First-principles data

vdW-DF-cx predicts that Pt8GeSi7 in Pm (+1.2% biaxial strain in the (001) plane) has a calculated band gap Eg of 0.00 eV.

DFT (PBE) gives thortveitite-type indium disilicate a calculated band gap Eg of 2.97 eV.